* LaYO$_2$(O$_2$) (Cm), (010) surface: the study of adsorption in HSE06 (starting from r²SCAN's structures) ΔE_H* (HSE06) -1.06 eV
* ZrNi2Si2 (I4/mmm), (103) surface: the study of adsorption in HSE06 (starting from r²SCAN's structures) ΔE_H* (HSE06) -0.41 eV, HSE06 adsorption energy of CH$_3$ 0.26 eV, HSE06 adsorption energy difference E$_{ads}$(H) − E$_{ads}$(CH$_3$) -0.66 eV
* Y$_6$TeO$_{12}$ (0001) surface (R$\bar{3}$): the study of adsorption in HSE06 (starting from r²SCAN's structures) ΔE_H* (HSE06) 0.32 eV
* ZrIrSi (Pnma), (101) surface: the study of adsorption in HSE06 (starting from r²SCAN's structures) ΔE_H* (HSE06) -1.039 eV
* Bi3FeO6 (Cmc21), (110) surface: the study of adsorption in HSE06 (starting from r²SCAN's structures) ΔE_H* (HSE06) -0.54 eV
* AgGeSiP3 (Cm), (010) surface: the study of adsorption in HSE06 (starting from r²SCAN's structures) (remark: at this coverage) ΔE_H* (HSE06) -0.26 eV
* Y$_3$Au$_4$Ga$_7$ intermetallic (C2/m), (51$\bar{2}$) surface: the study of adsorption in HSE06 (starting from r²SCAN's structures) ΔE_H* (HSE06) -0.258 eV, HSE06 adsorption energy of CO -0.71 eV, HSE06 adsorption energy difference E$_{ads}$(H) − E$_{ads}$(CO) 0.45 eV
* MgCd2Se3 (Imm2), (010) surface: the study of adsorption in HSE06 (starting from r²SCAN+rVV10's structures) (remark: at this coverage) ΔE_H* (HSE06) 1.60 eV
* DyAl$_3$C$_3$ (dysprosium aluminum carbide) (P6$_3$/mmc), (10$\bar{1}$0) surface: the study of adsorption in HSE06 (starting from r²SCAN's structures) (remark: at this coverage) ΔE_H* (HSE06) -0.57 eV